At the LDA level, NbSn₂Al₃Ca₃O₁₄ in P321, no. 150 shows a calculated VBM–CBM gap of 3.06 eV. At the PBEsol+DMFT level, Ni₃O₄ in Cmmm, no. 65 (+3% biaxial strain in the (001) plane) shows a maximum dynamically screened moment of a d shell in the paramagnetic state of 1.850 μ_B and a largest unscreened (instantaneous) d-shell local moment of 1.894 μ_B. At the r²SCAN level, Fe₂P₂O₇ in P2₁/c, no. 14 shows an average distance from the Fe site to its 4 nearest neighbors of 2.078 Å. According to PBEsol, Pd2NiSb4 in R-3m has a volume per atom of 20.6 A^3/atom. At the MS2 level, Sn₃PdP₄ in Fmm2, no. 42 shows a near-Fermi-level density of states (DOS, window half-width ≈ 0.4 eV) of 0.115 states/eV per atom. According to WC, CuPtFe in Imm2, no. 44 (spins 120° spiral) has a near-Fermi-level density of states (DOS, window half-width ≈ 0.4 eV) of 0.865 states/eV per atom, a largest local spin magnetic moment μ_spin of 2.905 μ_B and an energy referenced to the calculation started from parallel spins of 178.3 meV per Fe atom. According to DD-RSH-CAM, Cu₂KRb₃Sb₂ in Pm, no. 6 (-3.6% uniaxial strain along [100], other dimensions held) has a calculated VBM–CBM gap of 2.10 eV. At the GLLB-SC level, COSe in R3m, no. 160 (+1.5% biaxial strain in the (10-10) plane) (remark: doubtful) shows a hole effective mass mh* harmonically averaged over directions of 3.022 m_0.